Computed values

When MnFe4Ge3 in Im-3m is calculated with TM (remark: doubtful: it includes the strain energy of another functional's geometry), the energy of mixing from Mn5Ge3 and Fe5Ge3 in the Im-3m structure is -46.05 meV/atom.